Simulation summary

monoclinic intermetallic Fe2Co5 (#12) by phonons alone in PBEsol, with the spins held in order, at 300 K → mean free path of conduction electrons at 300 K limited by lattice vibrations alone 51.2 nm, ρ_ph(300 K) 2.87 μΩ·cm
tetragonal Cu4MnTe4 (copper manganese telluride) (#121) by phonons alone in PBEsol, with the spins held in order, at 300 K → mean free path of conduction electrons at 300 K limited by lattice vibrations alone 6.1 nm, ρ_ph(300 K) 61.06 μΩ·cm
orthorhombic intermetallic Fe4GaAl3 (#47) by phonons alone in PBEsol, with the spins held in order, at 300 K → mean free path of conduction electrons at 300 K limited by lattice vibrations alone 4.78 nm, ρ_ph(300 K) 45.38 μΩ·cm
tetragonal intermetallic MnCo8 (#139) by phonons alone in PBEsol, with the spins held in order, at 300 K → mean free path of conduction electrons at 300 K limited by lattice vibrations alone 17.9 nm, ρ_ph(300 K) 8.08 μΩ·cm
orthorhombic intermetallic FeCo6Al5 (#65) by phonons alone in PBEsol, with the spins held in order, at 300 K → mean free path of conduction electrons at 300 K limited by lattice vibrations alone 9.2 nm, ρ_ph(300 K) 32.01 μΩ·cm
cubic Fe2IrSi (iron iridium silicide) (#216) by phonons alone in PBEsol, with the spins held in order, at 300 K → mean free path of conduction electrons at 300 K limited by lattice vibrations alone 12.5 nm, ρ_ph(300 K) 14.35 μΩ·cm
orthorhombic intermetallic Fe5Ir3 (#65) by phonons alone in PBEsol, with the spins held in order, at 300 K → mean free path of conduction electrons at 300 K limited by lattice vibrations alone 5.1 nm, ρ_ph(300 K) 24.98 μΩ·cm
Fe8Co2Ga (C2/m) by phonons alone in PBEsol, with the spins held in order, at 300 K → mean free path of conduction electrons at 300 K limited by lattice vibrations alone 15.4 nm, ρ_ph(300 K) 12.39 μΩ·cm
tetragonal intermetallic ScFe4Al8 (#139) by phonons alone in PBEsol, with the spins held in order, at 300 K → mean free path of conduction electrons at 300 K limited by lattice vibrations alone 10.1 nm, ρ_ph(300 K) 21.18 μΩ·cm
hexagonal intermetallic Nb2Fe3Ga (#194) by phonons alone in PBEsol, with the spins held in order, at 300 K → mean free path of conduction electrons at 300 K limited by lattice vibrations alone 1.6 nm, ρ_ph(300 K) 167.78 μΩ·cm
B2 GdZn by phonons alone in PBEsol, with the spins held in order, at 300 K → mean free path of conduction electrons at 300 K limited by lattice vibrations alone 5.3 nm, ρ_ph(300 K) 31.01 μΩ·cm
cubic Laves phase ScFe2 by phonons alone in PBEsol, with the spins held in order, at 300 K → mean free path of conduction electrons at 300 K limited by lattice vibrations alone 7.2 nm, ρ_ph(300 K) 20.80 μΩ·cm
orthorhombic FeCoP (iron cobalt phosphide) (#62) by phonons alone in PBEsol, with the spins held in order, at 300 K → mean free path of conduction electrons at 300 K limited by lattice vibrations alone 12.45 nm, ρ_ph(300 K) 52.56 μΩ·cm
orthorhombic intermetallic GdNi (#63) by phonons alone in PBEsol, with the spins held in order, at 300 K → mean free path of conduction electrons at 300 K limited by lattice vibrations alone 5.7 nm, ρ_ph(300 K) 21.88 μΩ·cm
cubic intermetallic Co24Pt5 (#217) by phonons alone in PBEsol, with the spins held in order, at 300 K → mean free path of conduction electrons at 300 K limited by lattice vibrations alone 28.9 nm, ρ_ph(300 K) 11.39 μΩ·cm
B2 MnNi by phonons alone in PBEsol, with the spins held in order, at 300 K → mean free path of conduction electrons at 300 K limited by lattice vibrations alone 61.3 nm, ρ_ph(300 K) 3.24 μΩ·cm